{"formula": "InFeB2O6", "sg": "R-3", "case": "+2% uniaxial strain along [11-20]", "xc": "r2SCAN", "remark": "not the ground state", "magnetic moment [μB per atom]": 0.50}
{"formula": "ScTaO4 (scandium tantalate)", "sg": "C2/c", "xc": "LDA", "calculated band gap [eV]": 3.68}
{"formula": "MgZnSe2", "sg": "P-4m2", "xc": "GW (G0W0 from HSE06)", "calculated band gap [eV]": 3.59}
{"formula": "CdTl4P4S", "sg": "R3m", "case": "pressure: 1 GPa", "xc": "HISS", "volume [Å³ per atom]": 25.9}
{"formula": "TaRuNiAl", "sg": "F-43m", "xc": "rMS-RPBEl", "volume [Å³ per atom]": 14.0}
{"formula": "InAlBi2", "sg": "Pmmn", "xc": "r2SCAN", "bulk modulus [GPa]": 50}
{"formula": "Li2CdSnSe2Te2", "sg": "C2", "case": "on the lattice of Li2CdGeSe2Te2", "xc": "r2SCAN", "lowest optical phonon at the zone centre (negative if imaginary) [cm⁻¹]": 42.82, "mean electronic relative permittivity": 6.522, "long-wavelength refractive index (mean over directions)": 2.554}
{"formula": "PbSnSSe", "sg": "C2/m", "xc": "SevenNet-0 (machine-learned potential)", "remark": "without LO-TO splitting", "highest zone-center phonon [cm⁻¹]": 191}